First-principles data

La2FeO4 (No. 139)
functional: r²SCAN
density of states within about 0.2 eV of the Fermi level: 0.256 states/eV per atom
spin polarisation near the Fermi level: -58.59 %
largest spin moment on one atom: 3.367 μB

Ta4Re (No. 87)
functional: SCAN
density of states within about 0.2 eV of the Fermi level: 0.792 states/eV per atom